DFT results

compound & method & remark & 0 K thermochemical limit for the reaction [eV] \\
\hline
electron-attachment-induced fragmentation of vapor-phase SbS$_{2}$ into SbS⁻ and neutral S & B2GP-PLYP-D3(BJ)//ωB97X-D3(BJ) & not checked against measurements & 0.73 \\